Computed values

1. VSeTe, 2D form, uniaxial strain ε<sub>yy</sub> = +1.5%, y in-plane and ⊥ shortest lattice vector: LDA density of states within about 0.2 eV of the Fermi energy 0.886 states/eV per atom, spin polarization ratio near the Fermi energy -3.23 %, largest on-site spin moment 0.471 μB
2. Pt3PdGeSi3 (space group Pm): WC density of states within about 0.2 eV of the Fermi energy 0.245 states/eV per atom